formula; case; theory; remark; infrared intensity (per cell, summed over both in-plane directions) [km/mol]
α-cristobalite SiO2(101) surface with 4.9 single silanol groups per nm²; band of the O-H stretch of hydrogen-bonded OH bonded to Si (one mode per cell) at the reacting site before the step Zn-O-H* + HfCl4 → Zn-O-HfCl3* + HCl (earlier: ZnMe2 binds at O-H and loses Me as CH4, then H2O replaces the grafted group's Me with OH, releasing CH4), simulation cell of 1.6 nm²; DFT (PBEsol); "not checked against measurements; rough, from few k-points"; 2000